Simulation summary

When Ga-site Hg (site 5 of 5) in triclinic GaVC2 (space group No. 1) (1 in 10) is calculated with PBEsol, the a-axis length is 3.283 Å, the c-axis lattice parameter is 13.23 Å, the average distance from the impurity site to the 4 nearest atoms is 2.249 Å and the ΔV/V (per-atom volumes) is 1.451 %.
When a neutral Rh-on-B antisite in LaRh3B2 (space group P6/mmm) (36-atom cell, from the pure elements) is calculated with PET-MAD-S 1.6 (machine-learned potential), the E_form is 2.1 eV.
When rhombohedral MgHfO3 (space group No. 161) is calculated with SevenNet-l3i5 (machine-learned potential), the ΔEf is -3.2 eV/atom.
When the (100) surface plane of tetragonal MgHg2Te3 (space group No. 119) (9.2 Å film) is calculated with PBEsol, the ionization potential is 5.2 eV.
We ran r²SCAN on Sr-site Ca in B2 SrCd (1 in 16) and found that its density of states N(E) averaged over approximately EF ± 0.4 eV is 0.697 states/eV per atom.
We ran PBEsol on monoclinic InGa3AlP4As (space group No. 8) and found that its volume is 22 A^3/atom.
When trigonal AlInI6O18 (space group No. 143) is calculated with PBE (remark: doubtful), the ΔEf is -0.7 eV/atom.
We ran PET-OMat-S (machine-learned potential) on the (11-20) surface of NiCo2Ge2 (space group P3m1) (5.7 Å film) and found that its surface energy per unit area is 1.4 J/m2.
When a neutral Sn vacancy (site 1 of 2) in Sn3GeO8 (space group Immm) (24-atom cell) is calculated with rSCAN, the theoretical widest band gap in the vicinity of the Fermi level is 1.075 eV and the theoretical occupied-unoccupied gap is 0.000 eV.
When Co substituting for Cu in lautite (CuAsS) (space group Pnma) (1 in 8) is calculated with PBE, the ΔE_sub is 0.4 eV.
When tetragonal Sr4ZrSn3O12 (space group No. 83) is calculated with PBE, the ΔEf is -2.5 eV/atom.
When N-site S (3-fold site) in trigonal MgSiN2 (space group No. 156) (1 in 18) is calculated with AM05 (remark: doubtful), the total spin magnetic moment of the cell is 0.334 μB and the highest spin moment of any atom is 0.017 μB.
We ran LDA on a 2D sheet of orthorhombic WMoTe4 (space group No. 59) (1 layer) and found that its conduction band minimum below the vacuum level is 4.0 eV.
We ran PBEsol on a neutral N vacancy defect in orthorhombic Ga4P3N (space group No. 38) (32-atom cell) (remark: doubtful) and found that its total spin magnetic moment of the cell is 0.205 μB and its highest spin moment of any atom is 0.018 μB.
We ran PBE on the (111) surface plane of Cs2SnI6 double perovskite (13.9 Å film) and found that its theoretical bandgap energy is 0.5 eV.
When rhombohedral InGaSe2 (space group No. 160) is calculated with r2SCAN+D3(BJ), the a-axis length is 3.881 Å and the c-axis lattice parameter is 24.69 Å.